Calculated properties

- IrWGe (space group F-43m): vdW-DF3-opt2 energy of formation 0.07 eV/atom
- Hf2ZrGa3 (space group Cmmm), +1.5% biaxial strain in the (001) plane: r2SCAN meta-GGA longest distance from Zr to its first shell of neighbours 3.059 Å, strain normal to the (001) plane -1.411 %
- AlCu2Ni2 (space group I4/mmm), -2% biaxial strain in the (001) plane: EAM (force field) energy relative to the unstrained cell 1.045 meV/atom, mean in-plane stress, positive in tension -0.530 GPa
- GeAl2ZrO6 (space group P-3m1): r2SCAN meta-GGA density 4.599 g/cm³, mean distance to the nearest neighbour 1.909 Å, lattice constant a 3.379 Å, lattice constant c 11.46 Å, mean distance from the Ge site to its 6 nearest neighbours 2.321 Å
- CuIr2Ti (space group P4/mmm): optB88-vdW density of states within about 0.2 eV of the Fermi level 0.858 states/eV per atom, mean Fermi velocity 2.929 10⁵ m/s
- SnBrI3 (space group P21), at 2 GPa: HSE06+D3(BJ) (remark: doubtful) theoretical band gap 2.31 eV
- InRbBr3 (space group Imm2): PET-OMat-S+D3(BJ) (machine-learned potential) bulk modulus 8 GPa
- rhombohedral potassium niobate, +1.5% uniaxial strain along [1-100]: AM05 energy relative to the unstrained cell 0.833 meV/atom, uniaxial stress, positive in tension 1.557 GPa
- Ga2Ru2Ge (space group P-3m1): DFT (PBEsol) energy of formation -0.22 eV/atom
- V2WTi (space group Fm-3m), at 3 GPa: SevenNet-0 (machine-learned potential) volume 14.6 Å³/atom
- RuPt2CuAl2 (space group P-4m2): PET-MAD-S 1.6 (machine-learned potential) shear modulus (Hill average) 15.21 GPa, Young's modulus (Hill average) 44.16 GPa, elastic constant C11 171.6 GPa, elastic constant C12 134.7 GPa, elastic constant C13 145.6 GPa, elastic constant C33 188.4 GPa
- Au3Cu2In (space group P-6m2), on the lattice of Au3Ag2In: r2SCAN meta-GGA (remark: doubtful) density of states within about 0.2 eV of the Fermi level 0.272 states/eV per atom